Computed values

compound & system & method & remark & result \\
\hline
short-circuited TiN(111)/Hf0.5Zr0.5O2(001)/TiN(111) capacitor with a polar Pca2_1 film and Ti-terminated electrodes & ordered-alloy film of 8 cation layers, rocksalt TiN strained to the film lattice, monodomain with sharp interfaces, P relative to cubic fluorite, 1/2 H added per outermost cation at the top interface, P directed toward the top electrode & LDA on r2SCAN+rVV10 geometries & not checked against measurements & out-of-plane electric field in the film (negative when opposite to the polarization) 2.5 MV/cm \\
short-circuited TiN(111)/ZrO2(001)/TiN(111) capacitor with a polar Pca2_1 film and Ti-terminated electrodes & 8 cation planes thick, rock-salt TiN strained to fit the film, abrupt single-domain model, polarization counted from cubic fluorite, with 1/2 O added and 1/2 H added for each outermost cation at its top interface, polarized away from the top interface & PBEsol on r2SCAN+rVV10 geometries & not checked against measurements; a band edge is near the Fermi level in r2SCAN+rVV10, so carriers may spill into the film & out-of-plane electric field in the film (negative when opposite to the polarization) -2.7 MV/cm \\
a shorted capacitor of wurtzite Al0.67Sc0.33N (0001) between Pt(111) electrodes & 8 cation planes thick, ordered alloy with zigzag chains of the rarer cation, fcc Pt strained to fit the film, abrupt single-domain model, with Hf in place of all the outermost cations at its top interface, polarized toward the top interface & RPBE on r2SCAN+rVV10 geometries & not checked against measurements & out-of-plane electric field in the film (negative when opposite to the polarization) -3.1 MV/cm \\
a shorted capacitor of polar (Pca21) ZrO2 (001) between Co-ended CoSi2(001) electrodes & 8 cation planes thick, fluorite-type CoSi2 strained to fit the film, abrupt single-domain model, polarization counted from cubic fluorite & LDA on r2SCAN+rVV10 geometries & not checked against measurements & out-of-plane electric field in the film (negative when opposite to the polarization) 8.1 MV/cm \\
a shorted capacitor of tetragonal (P4mm) PbZr0.5Ti0.5O3 (001) between Ir-ended IrAl(001) electrodes & 17 cation planes thick, ending in PbO, ordered alloy, CsCl-type IrAl strained to fit the film, abrupt single-domain model & r2SCAN+rVV10 & not checked against measurements; the electrode is strained by up to 5.7% & out-of-plane electric field in the film (negative when opposite to the polarization) 0.5 MV/cm \\
short-circuited metal-insulator-metal stack of Ir(110), tetragonal P42/nmc HfO2(100) and Ir(110) & 8-cation-layer film on the polar-phase lattice, indexed pseudocubically, 4-fold axis in the plane parallel to the polar phase's long axis, fcc Ir coherently strained to the film, sharp interfaces, monodomain & TASK on r2SCAN+rVV10 geometries & not checked against measurements & out-of-plane E-field magnitude inside the film 0.2 MV/cm \\
shorted metal-ferroelectric-metal structure of Pca2_1 Hf0.5Zr0.5O2(001) with W(110) as top and bottom electrodes & 8 cation planes thick, ordered alloy, bcc W strained to fit the film, single domain, polarization counted from cubic fluorite, with Si in place of all the outermost cations at its top interface, polarized toward the top interface & LDA on r2SCAN+rVV10 geometries & not checked against measurements & out-of-plane electric field in the film (negative when opposite to the polarization) -0.7 MV/cm \\
shorted ferroelectric capacitor with P4mm PbTiO3(001) meeting the terminal Ru plane of RuAl(001) at both interfaces & 16 cation planes thick, TiO2 bottom and PbO top terminations, RuAl electrodes in the CsCl structure coherently strained to the film, atomically sharp monodomain model, downward polarization (away from the top interface) & TASK on r2SCAN+rVV10 geometries & not checked against measurements; the electrode is strained by up to 8.0%; carriers spilled into the film in r2SCAN+rVV10, so barriers and fields reflect a pinned band edge, not the interface & out-of-plane electric field in the film (negative when opposite to the polarization) -2.0 MV/cm \\